DFT results

Calculations on SrAg2AlGe (Imm2, #44) with DFT-PBEsol (remark: without LO-TO splitting) yield an ω_max(Γ) of 262 cm-1.
With DFT-r2SCAN, we obtain for K4Na2AsBi (P-6m2, #187) (remark: without LO-TO splitting) an ω_max(Γ) of 168 cm-1.
Calculations on Ca2PtPd (Fm-3m, #225) with DFT-r2SCAN (remark: without LO-TO splitting) yield an ω_max(Γ) of 224 cm-1.
With SOGGA, we obtain for Ruddlesden-Popper Ba2ZrO4 (9 GPa) (remark: without LO-TO splitting) an ω_max(Γ) of 608 cm-1.
Calculations on zinc tin antimonide (I-42d, #122) (-3% uniaxial deformation along [110], cell otherwise fixed) with SOGGA (remark: without LO-TO splitting) yield an ω_max(Γ) of 221 cm-1.
Calculations on MnCoTe (F-43m, #216) (-3% axial strain in the [111] direction) with DFT-r2SCAN (remark: without LO-TO splitting) yield an ω_max(Γ) of 259 cm-1.
With PET-OMat-S (machine-learned potential), we obtain for Sr2RuRhGe2 (P-4m2) (remark: doubtful: it relaxed to a cell whose proportions differ from the given one's by over 8%; without LO-TO splitting) an ω_max(Γ) of 251 cm-1.
Calculations on Sc3IrIn2Al3 (P-62m, #189) with DFT-PBEsol (remark: without LO-TO splitting) yield an ω_max(Γ) of 370 cm-1.
Calculations on β-strontium bromide (Fm-3m, #225) with r2SCAN+D3(BJ) (remark: without LO-TO splitting) yield an ω_max(Γ) of 119 cm-1.
Calculations on Al2CF2 (P-3m1, #164) with DFT (LDA) (remark: without LO-TO splitting) yield an ω_max(Γ) of 793 cm-1.
Calculations on La4Pt3O8 (I4/mmm, #139) (in the unit cell of La4Ni3O8) with DFT-PBEsol (remark: without LO-TO splitting) yield an ω_max(Γ) of 821 cm-1.
Calculations on PdNiSn (P4/nmm, #129) with DFT-HSE06 (remark: without LO-TO splitting) yield an ω_max(Γ) of 242 cm-1.